First-principles data

compound & symmetry & system & functional & remark & highest-frequency Γ mode without LO–TO splitting [1/cm] \\
\hline
In$_{5}$GaNAs$_{5}$ & Cm & - & MACE-MPA-0 (machine-learned potential) & without LO-TO splitting & 448 \\
PtLiSi & F$\bar{4}$3m & +3% biaxial (001) strain at constant perpendicular cell length & AM05 & without LO-TO splitting & 423 \\
NiCu$_{2}$ & Fm$\bar{3}$m & - & vdW-DF-C09 & without LO-TO splitting & 301 \\
ordered Sn$_{0.5}$Ge$_{0.5}$Se & - & 2D form, biaxially strained in plane by +4% & PBEsol & without LO-TO splitting & 232 \\